Ir-for-Si substitution at one site in the top plane of the Si-terminated C49-TiSi₂(021) surface, axes a < c < b; rev-vdW-DF2 (remark: the real surface would probably be partly covered by its own adatoms); height h of Ir above the top atoms of the bare surface: 0.01 angstrom; off-centre displacement of the iridium atom: 0.79 angstrom; closest iridium–silicon contact distance: 2.41 angstrom; closest iridium–titanium contact distance: 2.46 angstrom; Bader charge of the iridium atom: -1.19 e; maximum displacement of the host atoms: 0.18 angstrom